Calculated properties

## L21 TiCu2Al
HISS results
density of states within about 0.2 eV of the Fermi level: 0.310 states/eV per atom
mean Fermi velocity: 7.012 10⁵ m/s

## half-Heusler MgCuSn
LDA (VWN) results
density of states within about 0.2 eV of the Fermi level: 0.346 states/eV per atom
mean Fermi velocity: 9.866 10⁵ m/s